DFT results

Calculations on a short-circuited capacitor of tetragonal P4mm PbTiO₃(001) with O-terminated IrO₂(110) electrodes (11 cation planes thick, ending in TiO2, rutile IrO2 strained to fit the film, abrupt single-domain model, at the interface that the polarization points toward) with r2SCAN+rVV10 (remark: not checked against measurements; an electrode reconstructed; the film reconstructed here) yield an areal density of contacts from the film's Pb to the electrode's O of 1.3 per nm², a shortest length of contacts from the film's Pb to the electrode's O of 2.53 Å, a mean length of contacts from the film's Pb to the electrode's O of 2.53 Å, an areal density of contacts from the film's Pb to the electrode's Ir of 1.3 per nm², a shortest length of contacts from the film's Pb to the electrode's Ir of 2.71 Å and a mean length of contacts from the film's Pb to the electrode's Ir of 2.71 Å.